Computed values

At the RPBE//rev-vdW-DF2 level, the reaction Zr(CH3O)(MeCp)2(CH2)* → Zr(CH3O)(MeCp)2* + CH2* on Al-terminated D023-ZrAl3(110) (remark: this method puts whole depositions too far uphill) shows a reaction energy with each species adsorbed separately of -0.41 eV.
At the PW6B95-D3(BJ)//ωB97X-D3(BJ) level, the gas-phase insertion SiH2I2 + SiHCl → SiH2ISiHClI shows a H(products) − H(reactants) at 298 K of -197.2 kJ mol⁻¹.
At the r²SCAN+rVV10 level, the band of the O-H stretch of hydrogen-bonded OH bonded to two Hf (the 3rd highest in wavenumber of 3 such; one mode per cell) at the reacting site after the step O-H* + TaCl5 → O-TaCl4* + HCl on HfO₂(1̄11) (monoclinic, hydroxylated, terminal OH 2.3/nm², bridging OH 2.3/nm²) (1.3 nm² supercell) (remark: such values missed their lab check in r2SCAN+rVV10; the product may have lower forms; rough for a hydrogen-bonded group) shows a Morse-estimated fundamental ν_01 of 2751 cm^-1.
According to RPBE//rev-vdW-DF2, the reaction CH₃CH₂OH* → CH₂CH₂OH* + H* on Ru(0001) precovered with 1.3 COD per nm² (1.59 nm² cell, cod: 1,5-cyclooctadiene) (remark: it binds differently on the clean surface; the clean surface's cell may differ in width) has a TS energy shift, covered minus clean surface, gas-referenced of 0.27 eV.
According to r²SCAN, a Be-for-Ga substitution paired with a Si-for-Ga substitution (Be_Ga–Si_Ga) in GaAs (charge 0, Cs symmetry, atom: the defect's Si, with 4 As as neighbours) has an on-site IFC along the stiffest principal axis (rest of the lattice fixed) of 12.1 eV/Å², an intermediate principal value of the onsite force-constant tensor Φ_ii (all other atoms clamped) of 11.8 eV/Å² and a smallest eigenvalue of the on-site force-constant matrix with all other atoms held fixed of 11.6 eV/Å².
According to PBEsol on r²SCAN geometries, Cd on Mo's site in MoC (P-6m2) (remark: not checked against measurements) has a heat of solution of cadmium (references: bulk Cd and bulk Mo) of 5.39 eV.
According to HSE06, a regular Hf atom (as a self-trapping site) near the interface of amorphous HfO2 on amorphous InGaZn4O7 (3.4 Å into the amorphous HfO2 from interface 2, at a site bonded to 6 O, Fermi level at the VBM of amorphous InGaZn4O7) (remark: one site in one model; not checked against measurements) has a relative formation energy at q = 0, referenced to the neutral site as built of 0.00 eV.
At the DD-PBE0 + transition-state theory with r²SCAN prefactors level, hydrogen interstitial defect in a-In-Ge-O, In/Ge = 5/1 (sample-averaged) (remark: a learned potential made the glass; the activation energy is too high, to judge by measurements on In-Ga-Zn oxides) shows a log10 diffusion coefficient (cm²/s) of the defect with charge +1 at T = 100 °C of -16.8, a log10 diffusion coefficient (cm²/s) of the defect with charge +1 at T = 200 °C of -13.6, a log10 diffusion coefficient (cm²/s) of the defect with charge +1 at T = 300 °C of -11.6 and a log10 diffusion coefficient (cm²/s) of the defect with charge +1 at T = 400 °C of -10.1.
At the r²SCAN+rVV10//rev-vdW-DF2 level, HCOOH on (111)-oriented iridium with a preadsorbed MeCp density of 1.9 × 10¹⁴ cm⁻² (1.61 nm² surface supercell) (remark: the same calculation in rev-vdW-DF2 missed its lab check on clean surfaces) shows a binding energy to the surface (negative if bound) of -0.82 eV.
According to transition-state theory on r²SCAN+rVV10, the reaction C=C + NH3 → C(NH2)-CH of one molecule with one C=C bond in hydrogenated a-C containing 36 atom % H (C₉₆H₅₄ supercell) (at one 1.34 Å bond picked as typical, with the attacked C bonded to 1 H and 2 C, and the double bond's other C to 3 C at angles of 117° and 126° to the bond) (remark: not checked against measurements; the glass is a bond-switching model; may be several orders of magnitude too high; no tunnelling or back reaction) has a common logarithm of the rate constant in s⁻¹ at T = 25 °C, given a molecule neighboring the bond of -30.2 and a decadic logarithm of the rate in s⁻¹, normalised per bond, with the dissolved molecules in equilibrium with 1 bar of gas at 25 °C of -49.9.
At the r²SCAN+rVV10 level, the etch step (*Si)(*SiH)Si(OH)2 + H2O(g) + H2O(g) → (*Si)Si(OH)3 + *SiH2 + H2O(g) (H2O breaking the Si-Si chain bond, with a second H2O as the proton's relay; once the site has reacted with 1 H2O) on H-Si(110) surface with each top Si atom singly terminated (1.25 nm² supercell) (remark: its k-points omit Γ, so the gap may be too wide) shows a highest occupied level of the slab relative to the vacuum level before reaction of -5.18 eV, an E_LUMO (slab, before reaction, vs. vacuum) of -3.14 eV and a top of the slab's occupied states relative to vacuum at the end of the step, with any evolved gas removed of -5.00 eV.
At the r²SCAN level, ZnO (hexagonal, P63mc) with 2.78% Ce occupancy on the Zn site (1.2×10²¹ cm⁻³) (neutral dopants in periodic images, cell of undoped host at r2SCAN, C_s, no SOC) (remark: not checked against measurements; another form is close in energy, and other methods may prefer it) shows a Fermi level relative to the conduction band minimum of the undoped host at the same electron concentration with a jellium background of 1.222 eV.